Calculated properties

crystal & symmetry & expt. & functional & formation energy from the elements [eV atom⁻¹] \\
\hline
Sc$_{4}$Ga$_{2}$N & I4/mmm & - & r²SCAN+rVV10 & -1.0 \\
Ba$_{3}$Bi$_{2}$MgO$_{9}$ & P-3m1 & - & r²SCAN+rVV10 & -2.3 \\
spinel magnesium orthosilicate & - & formation enthalpy = -2133.2 kJ/mol, or -3.1585 eV/atom (γ (spinel), 298 K, assessed from calorimetry and phase equilibria) & r²SCAN0 & -3.1 \\
GdBiO$_{3}$ & R-3 & - & r²SCAN & -2.5 \\
NaInSb & P-3m1 & - & r²SCAN & -0.4 \\
CrVO4-type thallium(III) phosphate & - & - & r²SCAN & -1.8 \\
YPdGa$_{3}$ & Pm-3m & - & r²SCAN+rVV10 & -0.7 \\
Mn2Fe3Ga3 & C2/m & - & r²SCAN & 0.0 \\
chalcopyrite lithium indium telluride & I-42d & - & r²SCAN & -0.8 \\
SrAl5 & P6/mmm & - & r²SCAN+rVV10 & -0.2 \\
TmAgW2O8 & P2/c & - & r²SCAN & -2.5 \\
TlNdTe$_{2}$ & R-3m & - & r²SCAN+rVV10 & -1.3 \\